Computed values

When a sheet of PtSe2 (two layers, parallel, Se over Se) is calculated with WC, the electron affinity is 4.51 eV.

We ran LDA on a sheet of SnS2 (two layers, turned 180°, S over S) and found that its electron affinity is 5.51 eV.

When an isolated sheet of Bi2Te3 (bilayer, parallel stacking, Te over Te) is calculated with LDA, the electron affinity is 4.58 eV.

When an isolated sheet of Bi2SeTe2 (bilayer, one layer rotated by 180°, Te directly above Te) is calculated with r2SCAN, the electron affinity is 4.39 eV.

When an isolated sheet of SSeW (bilayer, 180° twist, S on top of W) is calculated with LDA (remark: doubtful), the electron affinity is 3.56 eV.

We ran r2SCAN on an isolated sheet of GaInSSe (remark: doubtful) and found that its electron affinity is 4.29 eV.

We ran HSEsol on an isolated sheet of GeSb2Te4 (remark: doubtful) and found that its electron affinity is 4.25 eV.

We ran r2SCAN+D3(BJ) on a sheet of GaS (two layers, turned 180°, S over a hollow) and found that its electron affinity is 3.83 eV.